compound & symmetry & system & theory & result \\
\hline
α-BeCl₂ & Ibam & - & PET-OMAD-S+D3(BJ) (machine-learned potential) & lowest zone-center optical phonon frequency (negative if imaginary) 72.32 cm-1 \\
MoReSe4 & P-6m2 & at 1.5 GPa & r²SCAN+rVV10 & density of states within about 0.2 eV of the Fermi energy 0.588 states/eV per atom \\